R-phase bismuth ferrite, v<sub>Bi</sub><sup>0</sup> defect, 30-atom cell, from the pure elements / DFT-PBEsol (remark: doubtful: it includes the strain energy of another functional's geometry) / formation energy E<sub>f</sub> 3.98 eV
bcc niobium, Pb<sub>Nb</sub> defect, 1 in 32 / DFT (r2SCAN) (remark: doubtful) / energy of substitution 0.06 eV
NaLiTaNbO6 (R3) / MACE-MPA-0 (machine-learned potential) / bulk modulus 98 GPa
Ba1 Ni2 P2 (I4/mmm), (100) face, 7.9 Å film / DFT (LDA) / WF 4.03 eV
Bi1 S1 Sb1 Te2 (R3m), nanosheet, 1 layer / PBEsol+D3 (remark: doubtful) / valence band maximum below the vacuum level 6.06 eV
W3MoSe8 (Pmm2), neutral W vacancy (site 2 of 3), 24-atom cell, from the pure elements / PET-OMat-S (machine-learned potential) (remark: doubtful: it includes the strain energy of another functional's geometry) / formation energy E<sub>f</sub> 4.12 eV
Co1 Mn1 Ni1 Pt1 (Pmm2), (110) face, 6.4 Å film / DFT-PBEsol / magnetic moment per atom 1.63 μ_B/atom
Ga1 H1 Si1 Sr1 (P3m1), (11-20) face, 4.2 Å film / DFT-PBE / E<sub>surf</sub> 0.77 J/m^2
Ge1 N4 Si1 Zn2 (Pc) / DFT-PBE (remark: doubtful: it includes the strain energy of another functional's geometry) / formation energy referenced to the Pna21 phases of ZnGeN<sub>2</sub> and ZnSiN<sub>2</sub> 3.006 meV atom⁻¹
Li1 Mg2 (P-3m1), (10-10) face, 8.2 Å film / DFT-PBEsol / mean nearest-neighbour distance 3.026 Å / film thickness measured between the outermost atomic centers 6.195 Å / shortest nearest-neighbor distance 2.960 Å
Al2 As1 Sb1 (R3m) / DFT (LDA) / calculated max. energy gap near E<sub>F</sub> 0.429 eV / calculated energy of the lowest unoccupied state relative to the highest occupied state 0.429 eV
Nb1 O8 Sc1 Si2 (I-4m2), In<sub>Si</sub> defect (site 2 of 2), 1 in 6 / optB88-vdW (remark: doubtful: it includes the strain energy of another functional's geometry) / energy of substitution 7.72 eV